* Ba2ScAlS5 [Cmc21], at 300 K: r2SCAN+rVV10 lattice thermal conductivity (a) 4.6 W/(m K), lattice thermal conductivity (b) 1.5 W/(m K), lattice thermal conductivity (c) 2.0 W/(m K)
* CaMgF4 [C2/c], temp. 600 K: r²SCAN frequency below which heat is carried in 100 nm grains (50%) 96 cm-1, frequency below which heat is carried in 100 nm grains (90%) 318 cm-1
* Sr5Bi3 [P63/mcm]: r2SCAN+rVV10 percent change of axes for 1 percent of volume (a) 0.22, percent change of axes for 1 percent of volume (c) 0.56
* CaHfSi2O7 [C2]: r²SCAN calculated band gap 5.80 eV